GeTiO4 (#149), -0.5% equibiaxial strain in (0001) by DFT (PBEsol) (remark: doubtful) → m_h* (harmonic average over directions) 2.492 m₀
hafnium germanate (#115) by DFT (PBE) (remark: doubtful) → m_h* (harmonic average over directions) 1.657 m₀
iodine trifluoride (#36), +1.5% [001]/[010] shear strain by DFT (LDA) → m_h* (harmonic average over directions) 1.403 m₀
Al3BN4 (#215), +1.2% equibiaxial strain in (001) by DFT (r2SCAN) → m_h* (harmonic average over directions) 0.835 m₀, energy difference ΔE with respect to the unstrained lattice 3.023 meV atom⁻¹, avg. in-plane stress (+ = tension) 4.385 GPa
FeSi-type RuSi (P213) by DFT (PBEsol) (remark: doubtful: the gap is so narrow that the bands may be inverted) → m_h* (harmonic average over directions) 1.451 m₀
Ba2ZrTiO6 (#99) by DFT (PBE) (remark: doubtful) → m_h* (harmonic average over directions) 1.243 m₀
Ge2Si (#74), +2.25% [001]/[100] shear strain by rev-vdW-DF2 (remark: doubtful: the gap is so narrow that the bands may be inverted) → m_h* (harmonic average over directions) 0.081 m₀
cubic perovskite lead metastannate by DFT (LDA) (remark: doubtful) → m_h* (harmonic average over directions) 1.492 m₀